At the ωB97M-V/SMD//B3LYP-D4 level, the aqueous cleavage of the Ga-Sb bond of Ga(OH)2(H2O)-SbH2 (a cluster model of GaSb) by HCl (3 further explicit waters, etchant at 1 mol/L, its parts already together, a path on which the metal first binds the new group) (remark: this method missed its lab check; includes the metal's uptake of water; the metal may hold too few waters) shows an electronic energy of the product complex relative to the separated reactants of -81.3 kJ/mol.
According to ωB97M-V/SMD//B3LYP-D4, OH⁻-mediated Si–N bond breaking in the Si(NHSiH3)2(NH2)-NHSiH3 cluster model of silicon nitride in water (with 3 extra explicit water molecules and 1 M etchant, via an associative route) (remark: this method missed its lab check) has an electronic energy of the product complex relative to the separated reactants of -95.0 kJ/mol.
According to ωB97M-V/SMD//B3LYP-D4, the aqueous cleavage of the Si-O bond of Si(OSiH3)2(OH)-OSiH3 (a cluster model of SiO2) by acetic acid (3 further explicit waters, etchant at 1 mol/L, associative path) (remark: this method missed its lab check) has an electronic energy of the product complex relative to the separated reactants of -7.8 kJ/mol.
According to ωB97M-V/SMD//B3LYP-D4, acid hydrolysis of the Ge–O bond in Ge(OH)3-OSi(OH)3 (a cluster model of SiGe oxide) with aqueous H3O⁺ (with 3 extra explicit water molecules and 1 M etchant, via an associative route) (remark: this method missed its lab check; probably too high, as the hydronium must stay beside the bond) has an electronic energy of the product complex relative to the separated reactants of -44.8 kJ/mol.
According to ωB97M-V/SMD//B3LYP-D4, rupture of the Si–Ge linkage of SiH2(GeH3)-GeH3 (a molecular model of SiGe) on attack by HF together with CH3COOH in water (associative mechanism, 3 additional explicit waters, preformed etchant complex at 1 mol/L) (remark: this method missed its lab check) has an electronic energy of the product complex relative to the separated reactants of -87.9 kJ/mol.
At the ωB97M-V/SMD//B3LYP-D4 level, Ge-O bond breaking by H2O2(aq), without O-O scission, in GeO2 modeled as a Ge(OH)3-OGe(OH)3 cluster (with 3 extra explicit water molecules and 1 M etchant, via an associative route) (remark: this method missed its lab check) shows an electronic energy of the product complex relative to the separated reactants of -38.2 kJ/mol.
At the ωB97M-V/SMD//B3LYP-D4 level, Hf-O bond breaking by aqueous HF/H3O⁺ etchant in the Hf(OH)3-OSi(OH)3 cluster model of Hf silicate (with 3 extra waters treated explicitly, 1 mol L⁻¹ preassembled etchant, metal first coordinates the incoming group) (remark: this method missed its lab check; includes the metal's uptake of water; the metal may hold too few waters; forms with a further bridge, which can be much lower, were left out) shows an electronic energy of the product complex relative to the separated reactants of -195.1 kJ/mol.
At the ωB97M-V/SMD//B3LYP-D4 level, the aqueous cleavage of the Ge-Ge bond of Ge(GeH3)(OH)2-GeH3 (a cluster model of germanium) by H2F3⁻ (3 further explicit waters, etchant at 1 mol/L, associative path) (remark: this method missed its lab check) shows an electronic energy of the product complex relative to the separated reactants of -63.7 kJ/mol.